tetragonal Mg4PdCu [No. 97]
functional: r²SCAN
plasma energy: 6.71 eV
root-mean-square Fermi velocity: 9.30 ×10⁵ m/s
bulk resistivity × electron mean free path: 10.7 ×10⁻¹⁶ Ω m²
minimum plasma frequency: 6.18 eV
max. plasma freq.: 6.95 eV
resistivity scaling figure of merit ρλ for the best axis: 10.4 ×10⁻¹⁶ Ω m²

rhombohedral CaMg2Pd2Ge2 [No. 166]
functional: r²SCAN
plasma energy: 4.69 eV
root-mean-square Fermi velocity: 4.08 ×10⁵ m/s
bulk resistivity × electron mean free path: 14.5 ×10⁻¹⁶ Ω m²
minimum plasma frequency: 1.36 eV
max. plasma freq.: 5.66 eV
resistivity scaling figure of merit ρλ for the best axis: 10.4 ×10⁻¹⁶ Ω m²

Cs2Cu2AuI6 [C2/m]
functional: HSE06
theoretical E_g (direct): 0.77 eV
theoretical band gap with SOC: 0.68 eV

Rb2ThTe3 [C2/m]
functional: r2SCAN+rVV10
nearest-neighbour Th–Te distance: 3.16 angstrom
nearest-neighbour Rb–Te distance: 3.48 angstrom